Calculated properties

Within transition-state theory on rev-vdW-DF2//r2SCAN+rVV10, the reaction MoOCl3* + H2 → MoHCl3(OH)* on AlN(0001), with NH2 on three in four of the top Al atoms and NH3 on the rest, carrying the product of N-H* + MoOCl4 → N-MoOCl3* + HCl (1.00 nm² cell, gas at 10 Pa) (remark: not checked against measurements; the polar slab has an unscreened field; the precursor's own reaction is doubtful; with estimated vibrations) is found to have a log10 of the rate constant from the adsorbed state in s⁻¹ at 250 °C of -7.3.
The reaction Mo(cht)(CO)3 → C10H7MoO3* + H* (by C-H scission, on the surface's metal atoms; Mo(cht)(CO)3 = tricarbonyl(cycloheptatriene)molybdenum) at a full inhibitor layer of bis(dimethylamino)dimethylsilane (bound by SiMe2(NMe2)2 → SiC4H12N* + C2H6N*; 1.1 per nm²), less one molecule per cell, on bare TiN(100) surface (lateral cell area 1.78 nm², under 10 Pa of gas) was studied in transition-state theory on rev-vdW-DF2//r2SCAN+rVV10 (remark: not checked against measurements; with estimated vibrations), where its log10 of the rate constant from the adsorbed state in s⁻¹ at 250 °C equals -0.2.
Within r2SCAN+rVV10, Hf(NO3)4 adsorbed on wurtzite-type CoO(0001) surface with a bridging OH coverage of 5.7 nm⁻² (model of the native oxide of Co) (cell footprint 1.40 nm²) (remark: includes a rearrangement of the surface; the adsorbed molecule has a nearly broken bond) is found to have a change in surface dipole moment per simulation cell upon adsorption (positive when its positive end faces outward) of -0.41 e Å, a zero-point energy correction to the adsorption energy of 0.00 eV and a harmonic-limit adsorption entropy at 250 °C, 1 bar of -201 J/(mol K).
Within transition-state theory on optB88-vdW//r2SCAN+rVV10, the reaction HfCl4 → HfCl3* + Cl* at a full inhibitor layer of 3-hexyne (bound by hexyne + H* → C6H11*; 2.8 per nm²) on Cu2O(100) with 5.6 bridging OH per nm² (a model of copper's native oxide) (1.43 nm² cell, gas at 10 Pa) (remark: not checked against measurements; from a constrained structure, not a true saddle; in the adsorbed product the ligand only bridges to the surface; no saddle was found; the product can fall back, so it assumes a further step that takes 1 s; with estimated vibrations) is found to have a common logarithm of the net per-site reaction rate in s⁻¹ at 150 °C, competition from other reactions ignored of 2.3, a common logarithm of the net per-site reaction rate in s⁻¹ at 250 °C, competition from other reactions ignored of -0.5 and a common logarithm of the net per-site reaction rate in s⁻¹ at 350 °C, competition from other reactions ignored of -2.4.